Computed values

When the reaction CH3OH* → CH2OH* + H* on Mo(110) precovered with 2.9 (CH3)3CN per nm² (1.75 nm² cell) is calculated with optB88-vdW//rev-vdW-DF2 (remark: the same calculation in rev-vdW-DF2 missed its lab check on clean surfaces' barriers), the activation barrier from the adsorbed reactant is 0.91 eV, the reverse activation barrier from the separately adsorbed products is 1.50 eV and the energy of the transition state relative to the gas-phase reactant is 0.36 eV. We ran hybrid DFT (HSE06) on F on O's site next to a vacancy of O in α-Al2O3 (R-3c) (net spin 0 μB at charge +3 and 1 μB at charge +2, in a metastable form at charge +3) (remark: the pair isn't bound at some charges) and found that its transition level above valence band (+3/+2) is 3.05 eV and its transition level below conduction band (+3/+2) is 5.07 eV.